Calculated properties

According to r2SCAN+rVV10, polar orthorhombic (Pca21) ZrO2 with Ca on 3.12% of the cation sites and compensating vacancies on 1.56% of the O sites (clamped to the polar phase's (001) plane at -3% biaxial strain, in its own lowest orientation, one quasi-random Zr31CaO63 cell) has an effective coordination number of Ca of 5.9, a mean bond length of calcium atoms of 2.291 Å, an effective coordination number of Zr of 6.6, a mean bond length of zirconium atoms of 2.134 Å, an effective coordination number of O of 3.4 and a mean bond length of oxygen atoms of 2.135 Å.
At the r2SCAN+rVV10 level, tetragonal (P42/nmc) HfO2 with Ca on 3.12% of the cation sites and compensating vacancies on 1.56% of the O sites (clamped to the polar phase's (111) plane at -2% biaxial strain, in its own lowest orientation, one quasi-random Hf31CaO63 cell) (remark: the tetragonal cell is distorted, and is tetragonal only on average) shows an effective coordination number of Ca of 6.5, a mean bond length of calcium atoms of 2.327 Å, an effective coordination number of Hf of 6.3, a mean bond length of hafnium atoms of 2.120 Å, an effective coordination number of O of 3.2 and a mean bond length of oxygen atoms of 2.126 Å.